Simulation summary

formula	space group	system	method	IP [eV]	expt.
wurtzite ZnSe	No. 186	(10-10) surface, 3.5 Å film	PBEsol	5.78	ZnSe (F-43m): ionisation energy = 6.7 eV (sum of band gap and electron affinity)
ZnTe	-	thin film exposing the (10-10) face, about 7 Å thick, with S for the outermost Te	HSE06@PBE	6.40	-